Calculated properties

r2SCAN meta-GGA gives rhombohedral CGe₄HfSi₄ (R3m, rhombohedral) a volume of 19.2 Å3/atom.